Simulation summary

We ran HSE06 hybrid DFT on a dangling bond on a Ge atom back-bonded to three Ge atoms, with F added, near the interface between SiO$_2$ and Ge(001) (1.0 Å into the Ge from interface 2) (remark: one site in one model; the site was built around H, so may be tight; a lower structure may be missing; not checked against measurements) and found that its binding energy E$_b$ (> 0 if bound) with respect to the F interstitial 7.1 Å deep in Ge, for E$_F$ at the Ge VBM is 1.75 eV, its E$_b$ (relative to F_i at 7.1 Å depth in Ge, E$_F$ = E$_V$ + E$_g$/2 of Ge, positive if bound) is 1.41 eV and its binding energy E$_b$ vs. F_i located 7.1 Å into the Ge (E$_F$ at the Ge CBM, positive = bound) is 0.75 eV.